{"compound": "Si(100)-(2×1), with one F on each dimer atom", "system": "one impact of a neutral 35 eV Ar atom, incident along the normal, on a line that passes 1.31 Å from Si 2.5 Å below the top and 0.63 Å from Si 3.9 Å below the top, slab at 0 K, depths below the host's highest atom, negative above it", "method": "r2SCAN molecular dynamics", "remark": "one trajectory, not a mean", "projectile depth at 570.8 fs [Å]": 2.71}
{"compound": "bare W(100)", "system": "one impact of a neutral 8 eV He atom, incident along the normal, on a line that passes 1.65 Å from W at the top and 1.80 Å from W at the top, slab at 0 K, depths below the host's highest atom, negative above it", "method": "r2SCAN molecular dynamics", "remark": "one trajectory, not a mean", "projectile depth at 0.7 fs [Å]": -3.07, "projectile depth at 4 fs [Å]": -2.42, "projectile depth at 7.4 fs [Å]": -1.77, "projectile depth at 11 fs [Å]": -1.13, "projectile depth at 15 fs [Å]": -0.49, "projectile depth at 21.4 fs [Å]": 0.16}
{"compound": "adsorbate-free Cu(111)", "system": "one impact of a neutral 15 eV Ar atom, θi = 0° from the normal, aim point 0.1 Å off the topmost Cu, impact parameter b = 0.10 Å (top Cu) and 1.36 Å (Cu, 2.1 Å deep), T_slab = 0 K, depth = 0 at the topmost host atom, positive downward", "method": "r2SCAN molecular dynamics", "remark": "one trajectory, not a mean", "projectile depth at 79.2 fs [Å]": -2.50, "projectile depth at 98 fs [Å]": -3.14, "projectile depth at 116.7 fs [Å]": -3.78}
{"compound": "bare Pt(111)", "system": "one impact of a neutral 6.8 eV Xe atom, incident at 45° from the normal, on a line that passes 1.53 Å from Pt at the top and 1.54 Å from Pt at the top, slab at 0 K, depths below the host's highest atom, negative above it", "method": "r2SCAN molecular dynamics", "remark": "one trajectory, not a mean", "projectile depth at 1.3 fs [Å]": -4.38, "projectile depth at 24 fs [Å]": -3.87, "projectile depth at 44.4 fs [Å]": -3.40, "projectile depth at 64.9 fs [Å]": -2.94, "projectile depth at 85.6 fs [Å]": -2.49, "projectile depth at 107.6 fs [Å]": -2.08}
{"compound": "fluorinated m-HfO2(-111) slab with F coverage of 18.3 nm⁻²", "system": "one impact of a neutral 25 eV Ar atom, target at 0 K, bombarded at normal incidence, line of incidence 1.14 Å from F (1.0 Å above the surface) and 1.30 Å from Hf (0.5 Å deep), depth zero at the highest host atom, negative on the vacuum side", "method": "r2SCAN molecular dynamics", "remark": "one trajectory, not a mean", "projectile depth at 37.3 fs [Å]": -0.79, "projectile depth at 56.1 fs [Å]": -0.43, "projectile depth at 98.1 fs [Å]": -1.35, "projectile depth at 116.1 fs [Å]": -1.97, "projectile depth at 134.1 fs [Å]": -2.61, "projectile depth at 170.1 fs [Å]": -3.90}